O-vacancy defect near the interface of an amorphous Al₂O₃ film on amorphous InGaZnO₄, z = 0.2 Å into amorphous InGaZnO₄, with z = 0 at interface 1 | TASK (remark: one site in one model; a metastable level in HSE06; the glass itself may hold the carrier; a lower structure may be missing; the same calculation in HSE06 missed its lab check) | transition level above valence band of amorphous InGaZnO4 (+2/+1): 2.22 eV
oxygen vacancy with 2 incorporated hydrogen atoms near the interface of amorphous SiO₂ on amorphous InGaZnO₄, z = 5.6 Å into amorphous SiO₂, with z = 0 at interface 1 | HISS (remark: one site in one model; the passivant doesn't stay bonded at the defect; includes a wider rearrangement of the stack; an unsure charge correction; the same calculation in HSE06 missed its lab check) | transition level above valence band of amorphous InGaZnO4 (+4/+2): 3.29 eV
interstitial-type H defect near the boundary of non-crystalline HfO₂ on non-crystalline InGaZnO₄, z = 5.8 Å into a-InGaZnO₄ (z = 0 at interface 2), nearest bonded atoms 1 O at q = +1 and 1 O at q = -1 | TASK (remark: one site in one model; one charge is only metastable; the glass itself may hold the carrier; the H stays a proton, with its electrons on the stack's own atoms; the same calculation in HSE06 missed its lab check) | transition level above valence band of amorphous InGaZnO4 (+1/-1): 3.13 eV